At the r²SCAN level, the (010) surface of SrAuGa (Imm2, #44) shows a vacuum work function of 2.3 eV.

At the BSE on r2SCAN level, NdSeF (P4/nmm, #129) shows a F K-edge linear dichroism of 0.81 Mb and a BSE depth of the lowest-energy F K-edge XAS peak below the CBM of -1.7 eV.

At the HSE06 level, CsCuO<sub>2</sub> (Cmcm, #63) shows a magnetic moment of 0.0 Bohr magnetons per atom.

Experiment gives KReO4 (I41/a) a formation enthalpy of -1097 kJ/mol (298 K). At the r2SCAN+rVV10 level, KReO<sub>4</sub> (I4<sub>1</sub>/a, #88) shows a formation energy per atom of -2.1 eV/atom.

At the r²SCAN level, the (10-13) surface of ZrFe<sub>3</sub>Ge<sub>2</sub> (P6<sub>3</sub>/mmc, #194) shows a vacuum work function of 4.5 eV.

According to derived from AMSET without the carriers' screening of phonons (r2SCAN's bands fitted to HSE06's, with spin-orbit coupling), and from the phonons' Boltzmann equation (r2SCAN), AgZn2GaS4 (I-42m) has a figure of merit zT at 600 K and optimal hole doping, with κ<sub>l</sub> scaled from its 300 K value of 0.285.

At the r2SCAN+rVV10 level, CsNdZnTe<sub>3</sub> (Cmcm, #63) shows a B<sub>0</sub> of 21 GPa.

According to r2SCAN+rVV10, the (0001) surface of Sb<sub>8</sub>Te<sub>3</sub> (R-3m, #166) has a surface energy σ of 0.2 J/m².

At the r2SCAN+rVV10 level, CaSbO<sub>2</sub>Cl (P2<sub>1</sub>/m, #11) shows a D<sub>calc</sub> of 4.07 g cm⁻³, a signed distance to the hull of all other phases (positive above) of -40 meV atom⁻¹ and an energy of cohesion of 4.74 eV/atom.

At the r2SCAN+rVV10 level, Mn<sub>2</sub>Pd<sub>5</sub>Sn (Pbam, #55) shows a B<sub>0</sub> of 159 GPa.

At the r²SCAN level, Pd<sub>3</sub>Se<sub>4</sub> (R-3m, #166) shows a r2SCAN resistivity of a square wire of width 8 nm at room temperature, including any spin-orbit correction of 33.9 μΩ·cm, a Drude relaxation time at room temperature of 11.4 fs, a ρ<sub>ph</sub>(77 K) from Ziman's formula (r2SCAN, with any SOC correction) of 4.37 μΩ·cm, a ħω_p (r²SCAN) of 4.30 eV, a (1/ρ)(dρ/dT) of the phonon-limited resistivity at room temperature in r2SCAN with any SOC correction of 0.352 % per K and a r2SCAN electrical resistivity anisotropy ratio (max/min, including any SOC correction) of 2.65.

According to r2SCAN, harmonic, Sc<sub>2</sub>MoO<sub>6</sub> (P321, #150) has a lowest zone-centre optical mode frequency calculated with r2SCAN (negative if imaginary) of 40 cm-1, a highest zone-centre mode frequency from r²SCAN, neglecting LO–TO splitting of 816 cm-1, a minimum r2SCAN phonon frequency at cell-doubling zone-boundary points (negative if imaginary) of 57 cm-1, a frequency of the leading phonon instability in r²SCAN (negative, 0 if no mode is unstable) of 0 cm-1, a highest phonon frequency calculated with r2SCAN of 816 cm-1 and an avg. phonon freq. (DFT, r2SCAN) of 376 cm-1.